Q: What does LAK + Landauer transport give for tantalum at the Σ3 (111) coherent twin boundary with a [1-10] tilt axis in fcc rhodium (on Rh sites, solute coverage 3.2 atoms/nm²) (remark: the same calculation in r2SCAN missed its lab check on pure metals' clean boundaries; may not be converged)?
A: The impurity-induced excess boundary resistance (resistance × area) is 0.166 fΩ m², the area-normalized resistance is 0.233 fΩ m², the 1 − T̄ (T̄ = mean electron transmission probability) is 34.3 % and the areal Landauer conductance is 1.469 ×10¹⁵ S/m².

Q: What does PBEsol + Landauer transport give for Ag at the Σ7 (321)[-111] symmetric tilt grain boundary in fcc Ir (substituting for Ir, 1.21 solute atoms per nm²) (remark: the same calculation in r2SCAN missed its lab check on pure metals' clean boundaries; may not be converged)?
A: The impurity-induced excess boundary resistance (resistance × area) is -0.004 fΩ m², the area-normalized resistance is 0.720 fΩ m², the 1 − T̄ (T̄ = mean electron transmission probability) is 59.2 % and the areal Landauer conductance is 0.8228 ×10¹⁵ S/m².

Task: estimate the PBEsol + Landauer transport result for the Ag-doped (21-31) twin boundary in hcp Ru (on Ru sites, solute coverage 3.21 atoms/nm²) (remark: the same calculation in r2SCAN missed its lab check on pure metals' clean boundaries; may not be converged).
Answer: impurity-induced excess boundary resistance (resistance × area) 0.071 fΩ m², area-normalized resistance 0.838 fΩ m², 1 − T̄ (T̄ = mean electron transmission probability) 55.8 % and areal Landauer conductance 0.6662 ×10¹⁵ S/m²

Task: estimate the r²SCAN + Landauer transport result for Co substitutionals on Si sites at the (101) TB in C54 TiSi2 (solute density 1.24 per nm², axis labels chosen so that a < b < c) (remark: this method missed its lab check on pure metals' clean boundaries; what a magnetic solute adds depends strongly on the functional; the functionals differ on the solute's moment; may not be converged).
Answer: impurity-induced excess boundary resistance (resistance × area) 0.219 fΩ m², area-normalized resistance 1.20 fΩ m², 1 − T̄ (T̄ = mean electron transmission probability) 43.6 % and areal Landauer conductance 0.3629 ×10¹⁵ S/m²

Task: estimate the PBEsol + Landauer transport result for Si at the Σ19 (331) symmetric tilt grain boundary about [1-10] in fcc Al (on Al sites, solute coverage 1.15 atoms/nm²) (remark: the same calculation in r2SCAN missed its lab check on pure metals' clean boundaries; may not be converged).
Answer: impurity-induced excess boundary resistance (resistance × area) -0.002 fΩ m², area-normalized resistance 0.336 fΩ m², 1 − T̄ (T̄ = mean electron transmission probability) 32.9 % and areal Landauer conductance 0.9769 ×10¹⁵ S/m²

Task: estimate the PBEsol + Landauer transport result for W_Co substitutional defect at the Σ3 (112)/[1-10] symmetric tilt GB in fluorite CoSi2 (solute coverage of 0.96 nm⁻²) (remark: the same calculation in r2SCAN missed its lab check on pure metals' clean boundaries; may not be converged).
Answer: impurity-induced excess boundary resistance (resistance × area) 0.34 fΩ m², area-normalized resistance 1.94 fΩ m², 1 − T̄ (T̄ = mean electron transmission probability) 61.3 % and areal Landauer conductance 0.3161 ×10¹⁵ S/m²

Q: What does PBEsol + Landauer transport give for Mg_Cu at the (211) twin boundary in θ-CuAl2 (solute coverage of 2.71 nm⁻²) (remark: the same calculation in r2SCAN missed its lab check on pure metals' clean boundaries; may include another fault beside the boundary; a lower, rearranged form isn't counted; may not be converged)?
A: The impurity-induced excess boundary resistance (resistance × area) is 0.062 fΩ m², the area-normalized resistance is 0.929 fΩ m², the 1 − T̄ (T̄ = mean electron transmission probability) is 47.8 % and the areal Landauer conductance is 0.5149 ×10¹⁵ S/m².

Q: What does r²SCAN + Landauer transport give for Ag at the Σ5 (310)[001] symmetric tilt boundary in body-centred cubic W (on W sites, solute coverage 3.15 atoms/nm²) (remark: this method missed its lab check on pure metals' clean boundaries; may not be converged)?
A: The impurity-induced excess boundary resistance (resistance × area) is 0.48 fΩ m², the area-normalized resistance is 1.61 fΩ m², the 1 − T̄ (T̄ = mean electron transmission probability) is 58.4 % and the areal Landauer conductance is 0.3623 ×10¹⁵ S/m².

Task: estimate the PBEsol + Landauer transport result for Ru substituting for Al at the Σ3 (112)[1-10] symmetric tilt grain boundary in L12 Al3Sc (1.22 solute atoms per nm²) (remark: the same calculation in r2SCAN missed its lab check on pure metals' clean boundaries; may not be converged).
Answer: impurity-induced excess boundary resistance (resistance × area) 0.45 fΩ m², area-normalized resistance 2.19 fΩ m², 1 − T̄ (T̄ = mean electron transmission probability) 55.3 % and areal Landauer conductance 0.2524 ×10¹⁵ S/m²

Task: estimate the r²SCAN + Landauer transport result for Mg at the Σ11(113)[1-10] STGB in bcc Mo (on Mo sites, solute coverage 3.04 atoms/nm²) (remark: this method missed its lab check on pure metals' clean boundaries; may not be converged).
Answer: impurity-induced excess boundary resistance (resistance × area) 0.207 fΩ m², area-normalized resistance 1.07 fΩ m², 1 − T̄ (T̄ = mean electron transmission probability) 56.5 % and areal Landauer conductance 0.5307 ×10¹⁵ S/m²

Task: estimate the r²SCAN + Landauer transport result for the Σ3 (111) symmetric tilt grain boundary about the [1-10] axis in CsCl-type RuAl, with Sn substituting for Al (solute coverage of 6.49 nm⁻²) (remark: this method missed its lab check on pure metals' clean boundaries; may not be converged).
Answer: impurity-induced excess boundary resistance (resistance × area) -0.51 fΩ m², area-normalized resistance 0.990 fΩ m², 1 − T̄ (T̄ = mean electron transmission probability) 57.8 % and areal Landauer conductance 0.5845 ×10¹⁵ S/m²

Q: What does LAK + Landauer transport give for substitutional Zn on the Ni site of the Σ9(221)[1-10] symmetric tilt grain boundary in CsCl-type NiAl (solute coverage of 4.06 nm⁻²) (remark: the same calculation in r2SCAN missed its lab check on pure metals' clean boundaries; a lower structure may exist; may not be converged)?
A: The impurity-induced excess boundary resistance (resistance × area) is -0.12 fΩ m², the area-normalized resistance is 1.06 fΩ m², the 1 − T̄ (T̄ = mean electron transmission probability) is 52.8 % and the areal Landauer conductance is 0.4995 ×10¹⁵ S/m².

Task: estimate the LAK + Landauer transport result for the Ni impurity in a Σ7 [-111](321) symmetric tilt boundary of FCC Cu (on Cu sites, solute coverage 4.18 atoms/nm²) (remark: the same calculation in r2SCAN missed its lab check on pure metals' clean boundaries; the solute hardly binds there; the solute's site lies off the boundary plane; may not be converged).
Answer: impurity-induced excess boundary resistance (resistance × area) 0.068 fΩ m², area-normalized resistance 0.230 fΩ m², 1 − T̄ (T̄ = mean electron transmission probability) 20.8 % and areal Landauer conductance 0.9050 ×10¹⁵ S/m²